Simulation summary

We ran DD-PBE0 on HSE06 geometries on Cu on Ti's site in rutile TiO2 (P42/mnm) (charge -2, spin 1/2, about C2h symmetry, nucleus: Ti with 6 O at 1.85 to 2.12 Å, 3.44 Å from the atom with the most spin, mean of 2 alike) (remark: hardly checked against measurements for such a metal) and found that its isotropic part of the ⁴⁷Ti hyperfine tensor is -1.06 MHz and its ⁴⁷Ti anisotropic hyperfine coupling b (A∥ = a + 2b) is -0.36 MHz.
We ran r2SCAN on HSE06 geometries on an interstitial titanium atom (Ti_i) in wurtzite GaN (charge +3, spin 1/2, about Cs symmetry, nucleus: Ti with 6 N at 1.83 to 2.68 Å and 5 Ga at 2.46 to 2.58 Å, part of the defect and with the most spin) (remark: transition-metal guests' couplings missed their lab check; much of the isotropic part may be the PAW potential's error; the orbital term is left out, and may be large; in a test radical the isotropic part was over 25% off the all-electron value) and found that its isotropic part of the ⁴⁷Ti hyperfine tensor is 24.8 MHz.
We ran PBEsol on HSE06 geometries on the titanium–vacancy complex (Ti_Si–V_C) in 4H-SiC (4H polytype, charge +1, spin 1/2, on the hexagonal site of C and the quasi-cubic site of Si, about Cs symmetry, nucleus: Ti with 3 C at 2.00 to 2.13 Å, part of the defect and with the most spin) (remark: transition-metal guests' couplings missed their lab check; much of the isotropic part may be the PAW potential's error; the orbital term is left out, and may be large) and found that its isotropic part of the ⁴⁷Ti hyperfine tensor is 4.08 MHz.
We ran HSE06 hybrid DFT on the titanium–vacancy complex (Ti_Si–V_N) in β-Si3N4 (charge 0, spin 1/2, on the N site with 3 Si at a mean 1.73 Å, about Cs symmetry, nucleus: Ti with 4 N at 1.91 to 2.75 Å, part of the defect and with the most spin) (remark: transition-metal guests' couplings missed their lab check; much of the isotropic part may be the PAW potential's error; the orbital term is left out, and may be large) and found that its isotropic part of the ⁴⁷Ti hyperfine tensor is 19.4 MHz.
We ran PBEsol on HSE06 geometries on a vacancy of Ti in tetragonal SrTiO3 (I4/mcm) (charge -3, spin 1/2, about C1 symmetry, nucleus: Ti with 6 O at 1.85 to 2.07 Å, 3.94 Å from the atom with the most spin) (remark: this charge is never the stable one; some of the distortion may be the host's own) and found that its isotropic part of the ⁴⁷Ti hyperfine tensor is 1.37 MHz, its ⁴⁷Ti anisotropic hyperfine coupling b (A∥ = a + 2b) is -0.41 MHz, its quadrupole coupling constant eQV_zz/h for titanium-47 is -7.85 MHz and its spin density integrated over the atom's Voronoi cell is -0.007 electrons.